Computed values

We ran PBEsol + transition-state theory with r²SCAN vibrations on YSi (space group Cmcm) (stoichiometric crystal) (remark: the same calculation in r2SCAN missed its lab check on diffusion in compounds; a lower path may exist) and found that its diffusion activation energy Q of Y along [010] for net transport, not tracer diffusion, at 300 °C is 4.93 eV, its log10 D_Y (cm²/s) at 100 °C, ∥ b, net transport, not tracer is -66.3, its log10 D_Y (cm²/s) at 300 °C, ∥ b, net transport, not tracer is -43.0 and its log10 D_Y (cm²/s) at 400 °C, ∥ b, net transport, not tracer is -36.6.